First-principles data

NbW2MoS8 (Pmm2) / PBE+D3(BJ) / K_0 63 GPa
Ba2PbSn3O9 (P4/mmm) / SevenNet-0 (machine-learned potential) / K_0 140 GPa